RhZn7 [Fm-3m], neutral Rh-on-Zn antisite (next to 12 Zn), 32-atom cell
functional: r2SCAN+D3(BJ)-ATM
average DOS within approximately ±0.4 eV of the Fermi level: 0.349 states/eV per atom